Co1 Si2 (space group Fm-3m), fluorite phase, relaxed tensile test along [100], constant confining pressure of 4 GPa, σ and ε referenced to the hydrostatically compressed crystal | DFT-r2SCAN (remark: run without spin, though a magnetic state lies lower at the highest stress; past the first instability in r2SCAN) | distance between the Si-Si neighbours that the load stretches most (at 60% tensile strain): 4.223 Å | distance between the Si-Si neighbours that the load stretches most (at 62.5% tensile strain): 4.289 Å | distance between the Si-Si neighbours that the load stretches most (at 65% tensile strain): 4.355 Å | distance between the Si-Si neighbours that the load stretches most (at 67.5% tensile strain): 4.421 Å
Si (space group Fd-3m), in tension along [221], other stresses relaxed | DFT-r2SCAN | distance between the Si-Si neighbours that the load stretches most (at 27.5% tensile strain): 3.069 Å